DFT results

ZnGeAsP (space group I2_12_12_1) / GGA-PBEsol / formation energy from the elements: -0.16 eV atom⁻¹
Pb2SnSiCl12 (space group C2) / r2SCAN+D3(BJ) (remark: doubtful: it includes the strain energy of another functional's geometry) / formation energy from the elements: -1.26 eV atom⁻¹
Mg2Zn2SSeTe2 (space group Pm) / AM05 / formation energy from the elements: -0.71 eV atom⁻¹
CdI2-type tin diselenide / r2SCAN+D3(BJ) (remark: doubtful: it includes the strain energy of another functional's geometry) / formation energy from the elements: -0.45 eV atom⁻¹; vs expt.: formation enthalpy = -125 kJ/mol, or -0.432 eV/atom (298 K)
Mo3Ag2 (space group C2/m) / PET-OMAD-S (machine-learned potential) / formation energy from the elements: 0.46 eV atom⁻¹
MgScGaO4 (space group R3m) / GGA-PBEsol / formation energy from the elements: -2.79 eV atom⁻¹
Al5P3As2 (space group R3m) / GGA-PBE / formation energy from the elements: -0.56 eV atom⁻¹
Sn2S3Se (space group Pm) / LDA (remark: doubtful: it includes the strain energy of another functional's geometry) / formation energy from the elements: -0.46 eV atom⁻¹
InVO3 (space group R3c) / LDA (remark: doubtful: it includes the strain energy of another functional's geometry) / formation energy from the elements: -2.23 eV atom⁻¹
Al2PAs (space group P3m1) / r2SCAN+D3(BJ) (remark: doubtful: it includes the strain energy of another functional's geometry) / formation energy from the elements: -0.64 eV atom⁻¹
cubic potassium borohydride (space group F-43m) / LDA / formation energy from the elements: -0.48 eV atom⁻¹; vs expt.: formation enthalpy = -227 kJ/mol (cubic, 298 K)
In3AlGa2P5As (space group P1) / WC (remark: doubtful: it includes the strain energy of another functional's geometry) / formation energy from the elements: -0.30 eV atom⁻¹
YLuSiGeO7 (space group P1) / GGA-PBEsol / formation energy from the elements: -3.00 eV atom⁻¹
InGaAl2Sb4 (space group I-42m) / PET-OMat-S (machine-learned potential) / formation energy from the elements: -0.13 eV atom⁻¹
VRu2IrO8 (space group Pm) / r²SCAN (remark: doubtful: it includes the strain energy of another functional's geometry) / formation energy from the elements: -1.46 eV atom⁻¹
CoPdSi2 (space group P21/m) / AM05 (remark: doubtful: it includes the strain energy of another functional's geometry) / formation energy from the elements: -0.63 eV atom⁻¹